Simulation summary

LDA gives a neutral Zr vacancy in ZrCuSiAs [P4/nmm] (32-atom cell, from the pure elements) (remark: doubtful: it includes the strain energy of another functional's geometry) a formation enthalpy of 4.49 eV.